tetragonal SrO2 [I4/mmm] by optB88-vdW => hole effective mass (harmonic mean over directions) 2.557 mₑ
Bi4S3Te3 [R3m], -2% uniaxial strain along [1-100] by PBE+D3(BJ) => hole effective mass (harmonic mean over directions) 0.413 mₑ, E_strain 2.273 meV per atom, σ_uniaxial (tensile > 0) -1.226 GPa
B6Sb [R-3m] by RPBE+D3 => hole effective mass (harmonic mean over directions) 0.522 mₑ
Na2YTe2F [Cmmm] by PW91 => hole effective mass (harmonic mean over directions) 0.680 mₑ
NaAgS [Pnma] by LAK (remark: doubtful) => hole effective mass (harmonic mean over directions) 0.374 mₑ
tetragonal Sr3TiO5 [I4/mcm] by DFT (PBEsol) (remark: doubtful) => hole effective mass (harmonic mean over directions) 1.544 mₑ
rhombohedral YGa3O6 [R3], under biaxial strain of -2% in the (0001) plane by r2SCAN+D3(BJ)-ATM (remark: doubtful) => hole effective mass (harmonic mean over directions) 2.595 mₑ
tetragonal ordered Cd0.5Zn0.5Te [P-4m2] by DFT (PBE) => hole effective mass (harmonic mean over directions) 0.136 mₑ
orthorhombic BaPbSn2O6 [Amm2] by optB88-vdW (remark: doubtful: the gap is so narrow that the bands may be inverted) => hole effective mass (harmonic mean over directions) 1.716 mₑ
cubic Sr2AlBiO6 [Fm-3m], pressurized to 9 GPa by r2SCAN+D3(BJ) (remark: doubtful) => hole effective mass (harmonic mean over directions) 0.962 mₑ
rhombohedral Ba10As5ClBr4 [R-3m] by AM05 (remark: doubtful) => hole effective mass (harmonic mean over directions) 1.560 mₑ
MoSTe, sheet by DFT (PBE) (remark: doubtful) => hole effective mass (harmonic mean over directions) 5.001 mₑ
ScCu2AlO4 [P-3m1] by PBE+U+D3(BJ)-ATM => hole effective mass (harmonic mean over directions) 2.574 mₑ, shear modulus (VRH average) 51.42 GPa, E_VRH 138.3 GPa, C11 226.5 GPa, C12 76.19 GPa
WMo2O6 [P3m1] by r2SCAN+rVV10 => hole effective mass (harmonic mean over directions) 0.523 mₑ
h-BN [P63/mmc] by rev-vdW-DF2 (remark: doubtful) => hole effective mass (harmonic mean over directions) 0.938 mₑ
monoclinic Hf2Sn2S7Se [Cm] by DFT (PBEsol) (remark: doubtful: the gap is so narrow that the bands may be inverted) => hole effective mass (harmonic mean over directions) 0.335 mₑ
MgSnO2 [P4mm], at 4 GPa by PBEsol+D3 => hole effective mass (harmonic mean over directions) 0.844 mₑ
ZrSn2S3Se3 [Cm] by optB88-vdW (remark: doubtful: the gap is so narrow that the bands may be inverted) => hole effective mass (harmonic mean over directions) 0.522 mₑ
orthorhombic AlB7N8 [Imm2], pressurized to 2 GPa by DFT-LDA (remark: doubtful) => hole effective mass (harmonic mean over directions) 1.282 mₑ
monoclinic AlInGa2Zn2O8 [Pm], -1% strain applied along the [100] axis by DFT (PBEsol) (remark: doubtful) => hole effective mass (harmonic mean over directions) 1.142 mₑ
hexagonal KY3S3TeSe [P-6] by revPBE => hole effective mass (harmonic mean over directions) 0.773 mₑ
trigonal InScO3 [P3m1] by DFT-LDA (remark: doubtful) => hole effective mass (harmonic mean over directions) 1.264 mₑ
hexagonal Bi2ScAlO6 [P-6m2] by DFT (PBEsol) => hole effective mass (harmonic mean over directions) 1.425 mₑ, shear modulus (VRH average) 48.79 GPa, E_VRH 132.5 GPa, C11 195.0 GPa, C12 134.9 GPa
trigonal YGaAl2N4 [P3m1] by WC => hole effective mass (harmonic mean over directions) 0.853 mₑ